Simulation summary

aqueous SiF3-SiH2OH (before any attack on the bond shown by the dash) was studied in B3LYP-D4/C-PCM, where its Si-Si distance (bond to the leaving group) equals 2.350 Å.